Computed values

ordered Sn0.4Ge0.6Te (C2/m) / MACE-MPA-0 (machine-learned potential) / Hill shear modulus: 25.49 GPa / isotropic Young's modulus in the Voigt–Reuss–Hill (VRH) scheme: 63.86 GPa / Poisson's ratio (Voigt–Reuss–Hill average): 0.253 / polycrystalline longitudinal sound velocity: 3.520 km s⁻¹ / transverse acoustic velocity v_T in polycrystalline form: 2.025 km s⁻¹ / Θ_D (elastic): 217.4 K
Br2K5N (P4/mmm) / SevenNet-0 (machine-learned potential) / Hill shear modulus: 3.25 GPa / isotropic Young's modulus in the Voigt–Reuss–Hill (VRH) scheme: 8.16 GPa / second-order elastic constant C11: 11.87 GPa / second-order elastic constant C12: 6.54 GPa / second-order elastic constant C13: 2.41 GPa / second-order elastic constant C33: 7.17 GPa
Ba2O6RuTa (P4/mmm) / PET-OMat-S (machine-learned potential) / Hill shear modulus: 87.65 GPa / isotropic Young's modulus in the Voigt–Reuss–Hill (VRH) scheme: 221.9 GPa / second-order elastic constant C11: 292.4 GPa / second-order elastic constant C12: 118.5 GPa / second-order elastic constant C13: 78.35 GPa / second-order elastic constant C33: 289.4 GPa
zinc-blende InP (F-43m) / GFN1-xTB (tight binding) / Hill shear modulus: 25.89 GPa / isotropic Young's modulus in the Voigt–Reuss–Hill (VRH) scheme: 68.91 GPa / second-order elastic constant C11: 91.22 GPa / second-order elastic constant C12: 56.33 GPa / second-order elastic constant C44: 33.73 GPa / Poisson's ratio (Voigt–Reuss–Hill average): 0.331; vs lab value: shear modulus = 34 GPa, Young's modulus = 93.8 GPa (zincblende, isotropic polycrystal average), C11 = 102.2 GPa (zinc blende, 300 K), C12 = 57.6 GPa (single crystal, 298 K), C44 = 46 GPa (cubic ZnS structure), Poisson's ratio = 0.36